Computed values

## Sn2Nb2O7 (space group P2/c)
r²SCAN results
E_f: -2.34 eV/atom